Simulation summary

When BaCaZnBi2 in Cmc2_1 (+0.5% isotropic strain within the (001) plane) is calculated with HSE06 hybrid DFT, the calculated lowest direct bandgap is 0.492 eV.
When In3GaPSb3 in R3m is calculated with r2SCAN+D4, the atomic volume is 30.8 Å3/atom.
We ran SevenNet-0 (machine-learned potential) on Y7InO12 in Pm and found that its atomic volume is 13.2 Å3/atom.
We ran HSE06 hybrid DFT on LaPt4Zn in Cmmm and found that its bulk modulus is 164 GPa.